r2SCAN+D3(BJ) predicts that ReMo₃S₈ (space group Pmm2) (+1.6% biaxial strain in the (010) plane, other dimensions held) has a density of states within about 0.4 eV of the Fermi level of 0.308 states/eV per atom, an energy relative to the unstrained cell of 5.676 meV/atom and a mean in-plane stress, positive in tension of 3.176 GPa.
GGA-PBEsol predicts that ordered Ta₀.₇₅Nb₀.₂₅Ni₂ (space group P3m1) (+4.5% shear strain between [0001] and [1-100]) has a density of states within about 0.4 eV of the Fermi level of 1.259 states/eV per atom, an energy relative to the unstrained cell of 6.605 meV/atom and a shear stress of 3.757 GPa.
GGA-PBEsol predicts that Nb₄TaHfN₆ (space group Pm) (remark: doubtful: it relaxed to a cell whose proportions differ from the given one's by over 8%) has a density of states within about 0.4 eV of the Fermi level of 0.278 states/eV per atom.
GGA-PBE predicts that Sb₂Pb₂O₇ (space group Fd3̄m) (-1% uniaxial strain along [110]) (remark: doubtful: the cells may differ in a second way, such as a distortion that only some of them made, so their differences needn't come from the stated change) has a density of states within about 0.4 eV of the Fermi level of 0.218 states/eV per atom.